Task: estimate the PET-OMat-S (machine-learned potential) result for Fe7Pt3PdNi3 (space group P4mm).
Answer: stiffness matrix element C44 124.1 GPa, ν_VRH 0.265, longitudinal wave velocity of the polycrystalline aggregate 5.104 km s⁻¹, transverse sound velocity vt of the polycrystalline aggregate 2.885 km s⁻¹ and Debye temperature (elastic) 410.6 K

Task: estimate the PET-OMAD-S (machine-learned potential) result for Cd2SnSe3S (space group Cm) (Cm order with 50% unlike pairs).
Answer: Voigt–Reuss–Hill shear modulus 14.84 GPa, isotropic Young's modulus in the Voigt–Reuss–Hill (VRH) scheme 38.32 GPa, ω_max(Γ) of the simulation cell 285.6 cm⁻¹, energy relative to the ordered P1 structure 46.15 meV per atom, ν_VRH 0.291 and longitudinal wave velocity of the polycrystalline aggregate 3.050 km s⁻¹

Task: estimate the MACE-MPA-0 (machine-learned potential) result for IrAsO4 (space group C2/c).
Answer: cell volume per atom 12 A^3/atom

Task: estimate the AK13 result for C6H9N3S2 (space group P21) (remark: doubtful).
Answer: hole effective mass mh* harmonically averaged over directions 5.696 m_e

Task: estimate the HSE06+BSE result for ordered HgBeS1.5Te0.5 (space group Cm).
Answer: median energy of optical transitions 4.844 eV

Q: What does PET-OMAD-S (machine-learned potential) give for Pb3Zn3SeTe5 (space group P2/m) (remark: without LO-TO splitting)?
A: The ω_max(Γ) is 154 cm⁻¹.

Q: What does DFT-HSE06 give for ZrTi2PdNi3P4 (space group Pm)?
A: The calculated bandgap energy is 0.0 eV.

Task: estimate the optB88-vdW result for BaClI (space group C2/m).
Answer: calculated minimum direct energy gap 4.971 eV

Task: estimate the DFT-r2SCAN result for Ba2SrY3Ag3Al3 (space group Imm2).
Answer: formation energy per atom -0.1 eV atom⁻¹

Q: What does revTPSS give for WRu4 (space group I4/m)?
A: The density of states within about 0.2 eV of the Fermi energy is 1.022 states/eV per atom.

Q: What does DFT (LDA) give for perovskite MgGeO3 (space group Pnma) (remark: doubtful: it includes the strain energy of another functional's geometry)?
A: The ΔE relative to P4mm is -242.7 meV per atom.

Q: What does SevenNet-l3i5 (machine-learned potential) give for In6AlP3As4 (space group R3m) (remark: without LO-TO splitting)?
A: The ω_max(Γ) is 212 cm⁻¹.